rVV10 predicts that Pt2ReSSe5 (space group P3m1) has a lowest optical phonon frequency at Γ (imaginary shown as negative) of 26.21 cm⁻¹.